Calculated properties

r²SCAN predicts that the (100) surface of In3SbTe2 (IST) (Immm) (4.3 Å film) has an average nearest-neighbor distance of 2.871 angstrom, a z_max − z_min of the slab's atomic positions of 3.746 angstrom and a shortest interatomic contact of 2.842 angstrom.
r²SCAN gives PtSbAs(001) (P2_1/c) (9.4 Å film) an average nearest-neighbor distance of 2.500 angstrom, a z_max − z_min of the slab's atomic positions of 7.511 angstrom and a shortest interatomic contact of 2.414 angstrom.
HSE predicts that HfZrN2O(100) (I4mm) (6.0 Å film) has an average nearest-neighbor distance of 2.011 angstrom, a z_max − z_min of the slab's atomic positions of 4.073 angstrom and a shortest interatomic contact of 1.948 angstrom.
HSE predicts that ZrSi2O6(001) (C2/c) (7.6 Å film) has an average nearest-neighbor distance of 1.669 angstrom, a z_max − z_min of the slab's atomic positions of 7.378 angstrom and a shortest interatomic contact of 1.604 angstrom.
r²SCAN gives Ge3Si2C(11-20) (P3m1) (7.3 Å film) an average nearest-neighbor distance of 2.159 angstrom, a z_max − z_min of the slab's atomic positions of 6.808 angstrom and a shortest interatomic contact of 1.857 angstrom.
r²SCAN predicts that Au5Ag6Ga(001) (Immm) (6.0 Å film) has an average nearest-neighbor distance of 2.808 angstrom, a z_max − z_min of the slab's atomic positions of 4.067 angstrom and a shortest interatomic contact of 2.714 angstrom.
r²SCAN predicts that Rb2IrO2F4(110) (C2/m) (5.2 Å film) has an average nearest-neighbor distance of 2.104 angstrom, a z_max − z_min of the slab's atomic positions of 3.232 angstrom and a shortest interatomic contact of 1.782 angstrom.
r²SCAN predicts that BaSc2As2(101) (I4/mmm) (12.5 Å film) has an average nearest-neighbor distance of 2.841 angstrom, a z_max − z_min of the slab's atomic positions of 11.33 angstrom and a shortest interatomic contact of 2.621 angstrom.
r²SCAN gives PtZn3(100) (I4/mmm) (9.5 Å film) an average nearest-neighbor distance of 2.637 angstrom, a z_max − z_min of the slab's atomic positions of 8.082 angstrom and a shortest interatomic contact of 2.563 angstrom.
GGA-PBEsol gives a (0001) surface slab of Au2Ag3 (about 12 Å thick ({111} on the underlying cubic axes), with Pd for the outermost Ag) an average nearest-neighbor distance of 2.798 angstrom, a thickness d from the bottommost to the topmost atom of 9.107 angstrom and a shortest interatomic distance between a substituted site and the remainder of the film of 2.784 angstrom.
r²SCAN gives W5Mo4(100) (C2/m) (9.4 Å film) an average nearest-neighbor distance of 2.641 angstrom, a z_max − z_min of the slab's atomic positions of 7.590 angstrom and a shortest interatomic contact of 2.594 angstrom.
r²SCAN predicts that ScPd5Zn4(110) (P4/mmm) (4.5 Å film) has an average nearest-neighbor distance of 2.590 angstrom, a z_max − z_min of the slab's atomic positions of 2.553 angstrom and a shortest interatomic contact of 2.558 angstrom.
r²SCAN predicts that TaNbCN(11-20) (P3m1) (8.9 Å film) has an average nearest-neighbor distance of 2.136 angstrom, a z_max − z_min of the slab's atomic positions of 7.315 angstrom and a shortest interatomic contact of 2.007 angstrom.
r²SCAN predicts that MgScRhZn(110) (F-43m) (9.0 Å film) has an average nearest-neighbor distance of 2.645 angstrom, a z_max − z_min of the slab's atomic positions of 8.038 angstrom and a shortest interatomic contact of 2.580 angstrom.
HSE predicts that Li2TlCl3(010) (Immm) (5.1 Å film) has an average nearest-neighbor distance of 2.496 angstrom, a z_max − z_min of the slab's atomic positions of 2.870 angstrom and a shortest interatomic contact of 2.370 angstrom.
r²SCAN gives the (11-20) surface of InGa4AsSb4 (R3m) (8.6 Å film) an average nearest-neighbor distance of 2.603 angstrom, a z_max − z_min of the slab's atomic positions of 7.687 angstrom and a shortest interatomic contact of 2.419 angstrom.
r²SCAN gives Pt2PdGe4(11-20) (R-3m) (6.0 Å film) an average nearest-neighbor distance of 2.480 angstrom, a z_max − z_min of the slab's atomic positions of 4.437 angstrom and a shortest interatomic contact of 2.417 angstrom.
r²SCAN predicts that LaPt2Zn4(001) (P4_2/mnm) (10.5 Å film) has an average nearest-neighbor distance of 2.616 angstrom, a z_max − z_min of the slab's atomic positions of 8.386 angstrom and a shortest interatomic contact of 2.539 angstrom.
GGA-PBEsol predicts that SrRu2O6(10-11) (P6_3/mcm) (8.3 Å film) has an average nearest-neighbor distance of 1.902 angstrom, a z_max − z_min of the slab's atomic positions of 8.884 angstrom and a shortest interatomic contact of 1.715 angstrom.
r²SCAN predicts that MgScGa(010) (Pnma) (8.7 Å film) has an average nearest-neighbor distance of 2.744 angstrom, a z_max − z_min of the slab's atomic positions of 7.122 angstrom and a shortest interatomic contact of 2.620 angstrom.
r²SCAN predicts that the (11-20) surface of TiCoSi4 (R-3m) (5.4 Å film) has an average nearest-neighbor distance of 2.287 angstrom, a z_max − z_min of the slab's atomic positions of 3.636 angstrom and a shortest interatomic contact of 2.205 angstrom.
HSE predicts that the (001) surface of BaWO4 (P21/m) (21.8 Å film) has an average nearest-neighbor distance of 1.966 angstrom, a z_max − z_min of the slab's atomic positions of 20.00 angstrom and a shortest interatomic contact of 1.773 angstrom.
GGA-PBEsol gives the (001) surface of GdBi (Fm-3m) (12.6 Å film) an average nearest-neighbor distance of 3.114 angstrom, a z_max − z_min of the slab's atomic positions of 9.714 angstrom and a shortest interatomic contact of 3.078 angstrom.
r²SCAN predicts that the (110) surface of Sc8Hf2Zr (P-1) (8.6 Å film) has an average nearest-neighbor distance of 3.036 angstrom, a z_max − z_min of the slab's atomic positions of 7.710 angstrom and a shortest interatomic contact of 2.955 angstrom.
rev-vdW-DF2 predicts that a nanosheet of 2H-vanadium disulfide (P6_3/mmc) (1 layer) has an average nearest-neighbor distance of 2.353 angstrom, a thickness d from the bottommost to the topmost atom of 2.977 angstrom and an a of 3.156 angstrom.
r²SCAN predicts that the (11-20) surface of Zr2NiP2 (P63/mmc) (5.6 Å film) has an average nearest-neighbor distance of 2.417 angstrom, a z_max − z_min of the slab's atomic positions of 4.122 angstrom and a shortest interatomic contact of 2.169 angstrom.
GGA-PBEsol predicts that a (001) surface slab of Fe2Co (about 12 Å thick ({110} on the underlying cubic axes), with Mn for the outermost Fe) has an average nearest-neighbor distance of 2.411 angstrom, a thickness d from the bottommost to the topmost atom of 9.853 angstrom and a shortest interatomic distance between a substituted site and the remainder of the film of 2.410 angstrom.
r²SCAN gives the (10-10) surface of Mg3PdGa2Al3 (P-62m) (5.9 Å film) an average nearest-neighbor distance of 2.621 angstrom, a z_max − z_min of the slab's atomic positions of 4.463 angstrom and a shortest interatomic contact of 2.565 angstrom.
HSE predicts that CaCu2GeSe4(100) (I-42m) (15.2 Å film) has an average nearest-neighbor distance of 2.432 angstrom, a z_max − z_min of the slab's atomic positions of 15.10 angstrom and a shortest interatomic contact of 2.335 angstrom.
r²SCAN gives CaIrGa3(100) (I4mm) (4.2 Å film) an average nearest-neighbor distance of 2.519 angstrom, a z_max − z_min of the slab's atomic positions of 2.970 angstrom and a shortest interatomic contact of 2.387 angstrom.
r²SCAN gives BaCuGa3(100) (I4mm) (4.4 Å film) an average nearest-neighbor distance of 2.642 angstrom, a z_max − z_min of the slab's atomic positions of 2.795 angstrom and a shortest interatomic contact of 2.444 angstrom.
r²SCAN predicts that V3W3Mo2(100) (Immm) (6.1 Å film) has an average nearest-neighbor distance of 2.468 angstrom, a z_max − z_min of the slab's atomic positions of 5.084 angstrom and a shortest interatomic contact of 2.337 angstrom.